Compound; Case; Theory; Remark; Result
Ti(CH3CH(CH3)O)4 adsorbed on Si-terminated C54-TiSi2(111) precovered with 2.8 CH3CH(CH3)O per nm²; 1.82 nm² cell; rev-vdW-DF2; "the surface itself rearranges; the search may have missed a lower arrangement of the layer"; "sum of net atomic Bader charges over the adsorbate -0.09 e; ΔWF on adsorption 0.24 eV; maximum harmonic vibrational wavenumber of the adsorbate 3028 1/cm"
SiCl4 on Co/Si-terminated CoSi(100) with 6.8 preadsorbed Cl atoms/nm²; 1.17 nm² cell; rev-vdW-DF2; -; "sum of net atomic Bader charges over the adsorbate 0.00 e; ΔWF on adsorption -0.08 eV; maximum harmonic vibrational wavenumber of the adsorbate 594 1/cm"
Ni(CH3NC(CH3)NCH2)(Me-amd) adsorbed on Ni(111); Me-amd: N,N'-dimethylacetamidinate; rev-vdW-DF2; -; "sum of net atomic Bader charges over the adsorbate -0.61 e; ΔΦ_ads at an area of 1.32 nm² per adsorbate -1.55 eV; maximum harmonic vibrational wavenumber of the adsorbate 3037 1/cm"
SiH3CH3 adsorbed on Si-terminated NiSi2(111) precovered with 15.6 Si per nm²; 1.15 nm² cell; rev-vdW-DF2; -; "sum of net atomic Bader charges over the adsorbate -0.03 e; ΔWF on adsorption -0.11 eV; maximum harmonic vibrational wavenumber of the adsorbate 3024 1/cm"
(CH3)2NNH2* on NH-precovered Ir(111), 7.8 NH nm⁻²; 1.03 nm² cell; rev-vdW-DF2; the layer has a lower arrangement that the search missed; "sum of net atomic Bader charges over the adsorbate -0.02 e; ΔWF on adsorption -0.06 eV; maximum harmonic vibrational wavenumber of the adsorbate 3237 1/cm"
Al(CH3)F adspecies on the Al termination of Ni2Al3(10-11); -; rev-vdW-DF2; -; "sum of net atomic Bader charges over the adsorbate -0.48 e; ΔΦ_ads at an area of 1.21 nm² per adsorbate 0.21 eV; maximum harmonic vibrational wavenumber of the adsorbate 3019 1/cm"
SiH3Cl adsorbed on Si-terminated IrSi(011) (axes b < a < c) precovered with 4.4 PF3 per nm²; 1.57 nm² cell; rev-vdW-DF2; -; "sum of net atomic Bader charges over the adsorbate 0.03 e; ΔWF on adsorption -0.24 eV; maximum harmonic vibrational wavenumber of the adsorbate 2202 1/cm"
CH3CH(CH3)N adsorbed on Al/Cu-terminated η2-CuAl(001) (axes b < c < a); -; rev-vdW-DF2; -; "sum of net atomic Bader charges over the adsorbate -1.43 e; ΔΦ_ads at an area of 1.23 nm² per adsorbate -0.41 eV; maximum harmonic vibrational wavenumber of the adsorbate 3008 1/cm"